We ran r²SCAN on HfV2C2 (No. 12) (C2/m-ordered) and found that its calculated band gap is 0.00 eV. We ran GGA-PBEsol on Co3Pd5 (No. 123) ((001) biaxial strain, ε = -3%) and found that its density of states within about 0.2 eV of the Fermi level is 0.946 states/eV per atom, its spin polarisation near the Fermi level is -63.24 %, its largest spin moment on one atom is 1.938 μB, its magnetocrystalline anisotropy (positive for an easy axis) is -0.009 meV/atom, its magnetocrystalline anisotropy per volume (positive for an easy axis) is -0.113 MJ/m³ and its orbital moment of the most magnetic element is 0.095 μB.